Calculated properties

tetragonal Co₅Ni₄ (I4/mmm, no. 139), neutral vacant Co site (next to 8 Co and 4 Ni), supercell size: 27 atoms, chemical potential limit: Co-rich
functional: PBEsol
E_f: 1.88 eV

Ti2Ta2NbRu5 (P4/mmm)
functional: HISS
density of states N(E) averaged over approximately E_F ± 0.2 eV: 0.294 states/eV per atom

HfIr3B4 (P63/m), neutral Ir-on-Hf antisite, 32-atom cell, from the pure elements
functional: r2SCAN+D3(BJ)
E_f: 4.35 eV

RbInP (C2/m), neutral In vacancy, 36-atom cell
functional: HSE06
remark: doubtful: the moment doesn't fit the electron count, so bands are partly filled on this k-mesh
M_tot per cell: 0.502 μB
largest single-site spin moment (m_max): 0.154 μB